Calculated properties

CuZnGe (F-43m) was studied in vdW-DF3-opt1 (remark: without LO-TO splitting), where its top optical phonon equals 206 cm⁻¹. Within BEEF-vdW, Heusler YPd2Sn (remark: without LO-TO splitting) is found to have a top optical phonon of 163 cm⁻¹. Within r2SCAN meta-GGA, Sn3Ge11 (R3m) (remark: without LO-TO splitting) is found to have a top optical phonon of 281 cm⁻¹. LaInSe3 (Pnma) was studied in PET-OMat-S+D3(BJ) (machine-learned potential) (remark: without LO-TO splitting), where its top optical phonon equals 201 cm⁻¹. SrAu4P2 (R-3m) was studied in r2SCAN meta-GGA (remark: without LO-TO splitting), where its top optical phonon equals 238 cm⁻¹. Within PET-MAD-S 1.6 (machine-learned potential), PbSi3CGe3 (Pmm2) (under biaxial strain of +3.6% in the (100) plane) (remark: without LO-TO splitting) is found to have a top optical phonon of 687 cm⁻¹. Ca2Zn3Se5 (R3m) was studied in MACE-MPA-0 (machine-learned potential) (remark: without LO-TO splitting), where its top optical phonon equals 255 cm⁻¹. Within rVV10, PS2 (C2/m) (remark: without LO-TO splitting) is found to have a top optical phonon of 488 cm⁻¹. Ag2SnGeBr6 (R3) (-1.5% uniaxial strain along [0001]) was studied in r2SCAN meta-GGA (remark: without LO-TO splitting), where its top optical phonon equals 203 cm⁻¹. Within SevenNet-l3i5+D3(BJ) (machine-learned potential), LiSO3F (C2/m) (remark: without LO-TO splitting) is found to have a top optical phonon of 1261 cm⁻¹. Within r2SCAN meta-GGA, K2NiF4-type Ba2SnO4 (ε_[100] = +4.5%, uniaxial) (remark: without LO-TO splitting) is found to have a top optical phonon of 633 cm⁻¹. tetragonal PdO (P42/mmc) was studied in DFT (PBEsol) (remark: without LO-TO splitting), where its top optical phonon equals 601 cm⁻¹. In experiments on it, the highest zone-centre phonon is 651 cm⁻¹ (B1g, highest of Raman-active modes only, Raman scattering). Within PET-OMat-S+D3(BJ) (machine-learned potential), PbSi7C8 (R3m) (remark: without LO-TO splitting) is found to have a top optical phonon of 928 cm⁻¹. Sc2SrSnO6 (R3) (on the lattice of Sc2CaSnO6) was studied in DFT (PBEsol) (remark: without LO-TO splitting), where its top optical phonon equals 703 cm⁻¹. Within rVV10, LiH4WNS4 (I-4) (remark: without LO-TO splitting) is found to have a top optical phonon of 3247 cm⁻¹. Within PET-OMat-S (machine-learned potential), Ru2CoCu (R-3m) (remark: without LO-TO splitting) is found to have a top optical phonon of 263 cm⁻¹. TaRhPt2 (P4/mmm) was studied in DFT (PBEsol) (remark: without LO-TO splitting), where its top optical phonon equals 201 cm⁻¹. Within MACE-MPA-0 (machine-learned potential), Hf4PtZn (Cmmm) (remark: without LO-TO splitting) is found to have a top optical phonon of 163 cm⁻¹. Within PET-OMat-S (machine-learned potential), La2GaSi2Ge (P-6m2) (remark: without LO-TO splitting) is found to have a top optical phonon of 323 cm⁻¹. Hg3ZnSe4 (I-42m) was studied in DFT-LDA (remark: without LO-TO splitting), where its top optical phonon equals 216 cm⁻¹. Li5AgCu4 (Cmmm) (ε_[100] = -0.75%, uniaxial) was studied in r2SCAN meta-GGA (remark: without LO-TO splitting), where its top optical phonon equals 448 cm⁻¹. Within r2SCAN meta-GGA, V3Zn (Pm-3n) (remark: without LO-TO splitting) is found to have a top optical phonon of 269 cm⁻¹. Fe4HfSi3 (P4/mmm) was studied in MACE-MPA-0 (machine-learned potential) (remark: without LO-TO splitting), where its top optical phonon equals 324 cm⁻¹. Within r²SCAN+rVV10, HfMoS3Te (P3m1) (under biaxial strain of -0.8% in the (0001) plane) (remark: without LO-TO splitting) is found to have a top optical phonon of 394 cm⁻¹.